Computed values

formula	system	functional	remark	result
dissociation of adsorbed Si3H8 into adsorbed SiH3SiHSiH3 and H on F-covered, Si-terminated tetragonal WSi2(112) (14.5 F nm⁻²)	surface cell area 1.24 nm²	harmonic transition-state theory on rev-vdW-DF2	this method missed its lab check on clean surfaces' barriers; the surface itself rearranges; the layer rearranges into a lower form than its reference; the layer has a lower arrangement that the search missed; counts from the reactant's rearranged layer; the top may be too high, as its layer is in a higher form than the reactant's; may include a further rebuilding of the surface	log10 of the forward rate constant in s⁻¹ (200 °C) 4.6; log10 of the forward rate constant in s⁻¹ (300 °C) 5.9; log10 of the forward rate constant in s⁻¹ (400 °C) 6.7
a-Ga-Zn-O (cation ratio Ga:Zn = 1:5)	O atom (of a hydroxyl; neighbours Zn at 1.98 Å (which has 4 O), Zn at 2.07 Å (5 O), Zn at 2.40 Å (5 O); H at 0.977 Å; 0.98 Å from the defect) at interstitial H (charge +1; as a hydroxyl; nearest metals Zn at 2.4 Å, Zn at 2.5 Å, Zn at 2.6 Å, Zn at 2.8 Å and Zn at 2.8 Å), broadening = 1 eV, energy calibrated to expt. ZnO peak	LAK with a full core hole on r²SCAN geometries	not checked against measurements; a learned potential made the glass	peak cross-section of the O K-edge absorption (1st of 3 peaks) 1.31 Mb; peak cross-section of the O K-edge absorption (2nd of 3 peaks) 0.55 Mb; peak cross-section of the O K-edge absorption (3rd of 3 peaks) 0.48 Mb